First-principles data

PET-OMAD-S (machine-learned potential) predicts that Ge3C (space group P-4m2) has a bulk modulus B0 of 103 GPa.